Simulation summary

1. NbLi3S4 (space group P-43m, cubic), As_S defect, doped with 25% arsenic: r2SCAN (remark: doubtful) relative change in volume per atom 2.814 %
2. CrMo3N4 (space group P-3m1, trigonal), vanadium-on-Cr substitution, 1 out of 4: PBE (remark: doubtful) relative change in volume per atom 0.377 %